{"compound": "fluorinated monoclinic HfO2(-111) surface with 18.3 F atoms per nm²", "system": "one impact of a neutral 25 eV He atom, incidence: normal, impact parameters: 1.14 Å (F, 1.0 Å above origin) and 1.30 Å (Hf, 0.5 Å below origin), slab temperature: 0 K, depth origin: topmost host atom, positive downward", "method": "r2SCAN molecular dynamics", "remark": "the total energy wasn't well conserved; one trajectory, not a mean", "kinetic energy of the projectile (at 0.4 fs) [eV]": 24.99, "kinetic energy of the projectile (at 2.2 fs) [eV]": 24.93, "kinetic energy of the projectile (at 4.1 fs) [eV]": 24.22, "kinetic energy of the projectile (at 6.1 fs) [eV]": 21.37, "kinetic energy of the projectile (at 8.1 fs) [eV]": 20.45, "kinetic energy of the projectile (at 10.2 fs) [eV]": 20.90}
{"compound": "mixed H/Cl-terminated Si(111) obtained by exchanging 7.8 H per nm² for Cl on the fully H-capped top Si atoms", "system": "one impact of a neutral 25 eV Ar atom, normal incidence, impact parameter 1.72 Å to Cl (2.1 Å above the top) and 1.72 Å to Si (at the top), slab at 0 K, depths below the host's highest atom, negative above it", "method": "r2SCAN molecular dynamics", "remark": "one trajectory, not a mean", "kinetic energy of the projectile (at 32.9 fs) [eV]": 15.65, "kinetic energy of the projectile (at 40.5 fs) [eV]": 14.97, "kinetic energy of the projectile (at 79.9 fs) [eV]": 6.01, "kinetic energy of the projectile (at 196.3 fs) [eV]": 0.18, "kinetic energy of the projectile (at 361.3 fs) [eV]": 0.02, "kinetic energy of the projectile (at 529.3 fs) [eV]": 0.03}